First-principles data

With DFT-r2SCAN, we obtain for the (11-20) surface of Al2PAs [R-3m] (5.4 Å film) a theoretical band gap of 0.00 eV.
Calculations on a Na3ScBr6(0001) slab [P-31c, #163] (d_slab = 6.5 Å) with DFT-HSE06 yield an ionization potential of 7.24 eV.
With DFT-PBEsol, we obtain for Ti10Ge3Si3 [P-62m] a density of states within about 0.4 eV of the Fermi level of 0.717 states/eV per atom.
Calculations on neutral antisite Sb on the Se sublattice (site 1 of 4) in Sb6S2Se4Te3 [P1, #1] (30-atom cell, μi = μi(pure element)) with rev-vdW-DF2 yield a formation energy of 0.80 eV.
With DFT-r2SCAN, we obtain for a neutral vacancy on the La sublattice in LaZrGe [P4/nmm, #129] (24 atoms/cell) a largest shift of a host atom of 0.185 Å.
Calculations on Ga replacing Nb in Ba2LaNbO6 [C2/m, #12] (1 out of 4) with DFT-HSE06 yield a substitution energy of 9.14 eV.
With DFT-r2SCAN, we obtain for MnTiF6 [R-3] a lattice constant a of 5.261 Å and a lattice constant c of 13.82 Å.
With DFT-PBEsol, we obtain for Mg5PdIn2 [I4/mmm, #139] a volume of 19.9 Å³ per atom.
Calculations on a (110) film of PtAg3Zn4 (about 8 Å thick) with DFT-HSE06 (remark: doubtful) yield a work function of 4.42 eV.
With r2SCAN+rVV10, we obtain for ThCr2Si2-type RbCo2Se2 [I4/mmm, #139] a net magnetic moment of 0.99 μB per atom.
With LAK, we obtain for Cr replacing W in WAl5 [P6_322, #182] (1 out of 6) (remark: doubtful: it includes the strain energy of another functional's geometry) a substitution energy of 0.91 eV.
Calculations on a neutral vacancy on the Sc sublattice in ScPtPdZn [I-4m2, #119] (32 atoms/cell) with DFT-r2SCAN yield a mean outward shift of the defect site's first shell of neighbours of -0.070 Å and a largest shift of a host atom of 0.122 Å.
With HSEsol, we obtain for a Ti2Rh(001) slab [I4/mmm, #139] (d_slab = 19.4 Å) a density of states within about 0.2 eV of the Fermi level of 0.698 states/eV per atom.
With SCAN, we obtain for Ti3Ta2NbRu6 [P4mm] a density of states within about 0.4 eV of the Fermi level of 1.009 states/eV per atom.
Calculations on a Nb4InB2P(11-20) slab [P-6m2, #187] (d_slab = 6.5 Å) with DFT-PBEsol yield a work function of 3.87 eV.
With DFT-r2SCAN, we obtain for Bi replacing Sn (site 2 of 2) in Sn3Si5 [I-42m, #121] (1 out of 15) (remark: doubtful) a substitution energy of 1.14 eV.
With DFT-PBEsol, we obtain for W replacing Pu in PuZn2 [Fd-3m, #227] (1 out of 8) (remark: doubtful) a substitution energy of 2.64 eV.
With DFT-PBEsol, we obtain for a protactinium(IV) chloride(001) slab [I4_1/amd, #141] (d_slab = 5.6 Å) a surface energy of 0.12 J/m².
Calculations on the (11-20) surface of TaWMo4Al2 [R-3m] (8.9 Å film) with DFT-PBEsol yield a surface energy of 2.52 J/m².
Calculations on MoSSe [Pmma, #51] with PET-OMat-S+D3(BJ) (machine-learned potential) yield a formation energy of -0.85 eV per atom.
Calculations on a NiAuSn2(001) slab [Pmmn, #59] (d_slab = 9.0 Å) with r2SCAN+rVV10 yield a density of states within about 0.2 eV of the Fermi level of 0.569 states/eV per atom.
Calculations on Ca replacing Y in YNbNi2Sn2 [R3m, #160] (1 out of 4) with optB88-vdW yield a substitution energy of 0.99 eV.
Calculations on a neutral vacancy on the Pt sublattice (next to 4 Au and 8 Pt) in Pt3Au [Pmmm, #47] (32 atoms/cell) with HSEsol yield a density of states within about 0.4 eV of the Fermi level of 0.877 states/eV per atom.
With DFT-PBEsol, we obtain for neutral antisite Ga on the Zn sublattice (8-fold site) in Ca2Zn3InGa4 [P-4m2, #115] (30 atoms/cell) (remark: doubtful: it relaxed to a cell whose proportions differ from the given one's by over 8%) a density of states within about 0.4 eV of the Fermi level of 0.287 states/eV per atom.
With DFT-r2SCAN, we obtain for HfZr3C4 [R-3m, #166] a density of states within about 0.4 eV of the Fermi level of 0.137 states/eV per atom.
With MACE-MPA-0 (machine-learned potential), we obtain for Ga2Al3Sb2P3 [Cm, #8] a bulk modulus of 72 GPa.
With HISS, we obtain for MnCo5Ni4 [Pmmm] a density of states within about 0.4 eV of the Fermi level of 0.304 states/eV per atom, a spin polarisation near the Fermi level of -32.72 % and a largest spin moment on one atom of 4.218 μB.
With WC, we obtain for P replacing Se in dilanthanum triselenide [R-3c, #167] (doped with 8.33% phosphorus) a net spin moment of the cell of 1 μB and a largest spin moment on one atom of 0.616 μB.
Calculations on InGa2AlO6 [C2/c, #15] with DFT-HSE06 yield a theoretical smallest direct gap of 3.921 eV.
Calculations on a TiTaMo3(010) slab [Fmm2, #42] (d_slab = 9.1 Å) with r2SCAN+SOC yield a work function of 4.66 eV.
With MACE-MPA-0 (machine-learned potential), we obtain for Pd2Pt2Ni4Si3Ge [Pm, #6] a bulk modulus of 172 GPa.
With r2SCAN+rVV10, we obtain for TaAuZn2 [Cmmm, #65] a volume of 15.5 Å³ per atom.